DFT results

crystal; case; theory; remark; result
Sn replacing Ga, plus added F, near the interface of an amorphous Al₂O₃ layer on amorphous InGaZnO₄; 0.6 Å deep in a-InGaZnO₄, measured from interface 1; HISS; "one site in one model; the glass itself may hold the carrier; the passivant doesn't stay bonded at the defect; includes a wider rearrangement of the stack; involves a charge at which the stack's own anions bond to each other; its depth differs with its charge; the same calculation in HSE06 missed its lab check"; Fermi level above the amorphous InGaZnO₄ VBM at which charge states +2 and 0 have equal formation energy 0.78 eV
an O vacancy with added NH near the interface of amorphous SiO2 on amorphous InGaZnO4; 0.3 Å into the amorphous SiO2 from interface 1; r2SCAN meta-GGA; "one site in one model; one charge is only metastable; the passivant doesn't stay bonded at the defect; includes a wider rearrangement of the stack; an unsure charge correction; the same calculation in HSE06 missed its lab check"; Fermi level above the amorphous InGaZnO₄ VBM at which charge states +4 and +3 have equal formation energy -0.36 eV
extra O atom at an interstitial site near the amorphous HfO₂/amorphous InGaZnO₄ interface; InGaZnO₄ (amorphous), 5.9 Å in from interface 2, first coordination shell 1 In + 1 O + 1 Zn at defect charge 0 vs. 1 Ga + 1 In + 1 Zn at -2; TASK; "one site in one model; a metastable level in HSE06; its depth differs with its charge; the same calculation in HSE06 missed its lab check"; Fermi level above the amorphous InGaZnO₄ VBM at which charge states 0 and -1 have equal formation energy 1.06 eV